At the r2SCAN meta-GGA level, Ir substituting for Si in cubic CaSiO3 perovskite (Pm-3m) (1 in 7) shows a net μ_spin per cell of 1 μ_B and a maximum spin magnetic moment on a single atom of 0.483 μ_B. At the HSE06 hybrid DFT level, a (10-10) thin film of NiTi6As2 (film thickness ~12 Å, plane indexed on the ordered lattice, Nb replacing the outermost Ti atoms) shows a vacuum work function of 4.34 eV. At the mBEEF level, the (100) surface of Cs3Rb2I5 (C2/m) (15.3 Å film) (remark: doubtful: it includes the strain energy of another functional's geometry) shows a surface energy γ of 0.25 J/m². At the MACE-MPA-0 (machine-learned potential) level, an AlZnCu4(010) slab (No. 12) (thickness t = 7.0 Å) shows a surface energy γ of 1.44 J/m². According to r2SCAN meta-GGA, Cr2FeSe4 (No. 12) has a cell volume per atom of 19.8 Å³/atom. At the GGA-PBEsol level, a Zn3Cd3S4Se2(100) slab (No. 5) (thickness t = 18.1 Å) shows a CBM depth below vacuum of 4.34 eV. According to SCAN+rVV10, a SnMgSr(100) slab (No. 62) (thickness t = 4.0 Å) (remark: doubtful: it includes the strain energy of another functional's geometry) has a surface energy γ of 0.91 J/m². At the r2SCAN meta-GGA level, a substitutional calcium impurity at the lanthanum site (CaLa) (12-fold site) in BiCu2La5 (No. 140) (on 1 of 20 sublattice sites) shows a lattice parameter a of 8.425 angstrom, a c-axis lattice parameter of 13.53 angstrom, an average distance from the impurity site to the 12 nearest atoms of 3.577 angstrom and a relative change in volume per atom of -0.014 %. At the r2SCAN meta-GGA level, Co2FeCr (No. 123) (remark: doubtful) shows a lattice parameter a of 3.567 angstrom and a c-axis lattice parameter of 3.585 angstrom. At the PBEsol+SOC level, MnNiF6 (R-3) shows a maximum spin magnetic moment on a single atom of 2.770 μ_B and a maximum magnitude of the site-projected orbital moment of 0.163 μ_B. According to r2SCAN+D3(BJ), HgZn3Te4 (Cm) has a cell volume per atom of 29.6 Å³/atom. At the r2SCAN meta-GGA level, a CuAuSi(110) slab (No. 216) (thickness t = 6.1 Å) shows a calculated band gap of 0.00 eV.